ordered Cu₃In₀.₅Ga₀.₅ [P6̄m2, No. 187] | BEEF-vdW | N(E) within ~0.4 eV of EF 0.310 states/eV per atom
Sr₂Pd₂Al [Fdd2, No. 43], (1 0 0) surface plane, 7.7 Å thick film | r2SCAN | mean nearest-neighbour (NN) spacing 2.728 Å | distance between the top and bottom atomic planes of the slab 7.215 Å | closest atom–atom distance 2.457 Å
chalcopyrite AgAlSe₂ [I4̄2d, No. 122], Co_{Al}, x_Co = 25% | WC (remark: doubtful: the moment doesn't fit the electron count, so bands are partly filled on this k-mesh) | total spin magnetic moment of the cell 2.693 μ_B | largest local magnetic moment (spin contribution) 1.968 μ_B
Ta₂CrWN₂ [P4mm, No. 99] | PBEsol | compression modulus 336 GPa
CsPbAs [R3m], (010) surface, 15.3 Å film | r2SCAN | E_vac − E_CBM 2.32 eV
Y₆N₅F, film with its surfaces parallel to the (010) planes, film thickness ~10 Å, {110}-oriented with respect to the parent cubic axes, In in place of the outermost Y | PBEsol | vacuum work function 4.41 eV
PdNi2InSb [P3m1], neutral In vacancy, 30-atom cell | HSE12s | N(E) within ~0.4 eV of EF 0.410 states/eV per atom
Co6Al5Ge [Cmmm] | BEEF-vdW | magnetization M 0.14 μ_B/atom
SnGe₆S₃Te₄ [Cm, No. 8], neutral V_{Ge} (3-fold site), pure-element reservoirs, 28-atom supercell | PBEsol | defect formation enthalpy ΔHf 0.50 eV
Hf₂ZrTaS₈ [Cm, No. 8], As_{S} (site 6 of 8), site fraction 1/16 | optB88-vdW | N(E) within ~0.4 eV of EF 0.230 states/eV per atom
K2BC3N3 [Fdd2] | HSE06 | computed minimum vertical band gap 3.493 eV
Pb₂AuI₇ [P1̄, No. 2], neutral V_{I} (site 4 of 4), 30-site supercell | r2SCAN | average outward movement of the atoms coordinating the defect site 0.413 Å | largest atomic shift in the host crystal 0.523 Å
Hf₂Ti₂Se₅Te₃ [Pm, No. 6], two-dimensional (2D) nanosheet, 1L | r2SCAN (remark: doubtful: it includes the strain energy of another functional's geometry) | formation energy from the elements -1.20 eV atom⁻¹
MnPd₄Cu₃Ni [Fmm2, No. 42] | PBEsol | magnetization M 0.51 μ_B/atom
Sc₂FePt [P4/mmm, No. 123], (1 1 0) surface plane, 6.7 Å thick film | r2SCAN | N(E) within ~0.2 eV of EF 0.798 states/eV per atom | spin polarization ratio near the Fermi energy -16.86 % | largest local magnetic moment (spin contribution) 2.680 μ_B
UFe₄Sn₂ [P4₂/mnm, No. 136], (1 0 0) surface plane, 7.1 Å thick film | PBEsol | vacuum work function 4.21 eV
Ti₂Se₃ [P2₁/m, No. 11], neutral V_{Ti} (site 2 of 2), 30-site supercell | HISS | N(E) within ~0.4 eV of EF 0.285 states/eV per atom
Nb3Se4 [P63/m], (0001) surface, 3.4 Å film | MS0 | N(E) within ~0.2 eV of EF 0.791 states/eV per atom
Li₂TaNbO₆ [Pmm2, No. 25], S_{O} (next to 1 Nb), site fraction 1/18 | r2SCAN | computed widest DOS gap near the Fermi level EF 1.654 eV | computed highest occupied to lowest unoccupied eigenvalue gap 1.654 eV
Pd₄CuAl₃ [P4/mmm, No. 123], (1 1 0) surface plane, 4.3 Å thick film | r2SCAN+SOC | vacuum work function 4.71 eV
Cd₃Zn₃TeS₃Se₂ [Cm, No. 8] | evGW@r2SCAN | computed energy band gap 2.00 eV
ZrSnO₄ [C2/c, No. 15], (1 1 0) surface plane, 9.2 Å thick film | HSE06 | mean nearest-neighbour (NN) spacing 2.000 Å | distance between the top and bottom atomic planes of the slab 8.660 Å | closest atom–atom distance 1.931 Å
Mg₃CdCu₆Ga₂ [P3m1, No. 156] | PBEsol | volume per atom 14.4 A^3/atom
AlB2-type VB₂ [P6/mmm, No. 191], Mo_{V}, site fraction 1/8 | MACE-MPA-0 (machine-learned potential) | ΔE_sub 1.33 eV
Mg2CdS2Se [Cmc21], (010) surface, 10.7 Å film | MS0 | ionization potential (IP) 6.39 eV
Co₄Cu [I4/mmm, No. 139], neutral V_{Co} (next to 12 Co), 25-site supercell | vdW-DF-cx | N(E) within ~0.4 eV of EF 1.196 states/eV per atom | spin polarization ratio near the Fermi energy -65.73 % | total spin magnetic moment of the cell 30.71 μ_B | largest local magnetic moment (spin contribution) 1.677 μ_B
Zr₅Sb₃As [P6₃/mcm, No. 193], In_{Sb}, site fraction 1/12 | optPBE-vdW (remark: doubtful: it includes the strain energy of another functional's geometry) | ΔE_sub 0.37 eV
Ti₂GaC MAX phase, Pt_{Ti}, site fraction 1/16 | PBEsol | N(E) within ~0.4 eV of EF 0.451 states/eV per atom
HfZr₂Zn₃ [P4/mmm, No. 123], (1 1 0) surface plane, 11.6 Å thick film | r2SCAN+rVV10 | surface formation energy 2.12 J m⁻²
pyrite-type PdN2 [Pa-3], Ru substituting for Pd, 1 in 16 | PBEsol (remark: doubtful) | ΔE_sub -0.01 eV
NbAgIn₂ [P4/mmm, No. 123], Li_{Ag}, site fraction 1/8 | r2SCAN | cell length a 4.370 Å | c-axis length 4.040 Å | ⟨dNN⟩ (dopant site, 12-fold coordination) 2.999 Å | per-atom volume change ΔV/V0 -0.317 %
Ir₂CoGa₄ [R3̄m, No. 166], neutral Ir_{Ga} (11-fold site), 28-site supercell | HSE06 | N(E) within ~0.4 eV of EF 0.342 states/eV per atom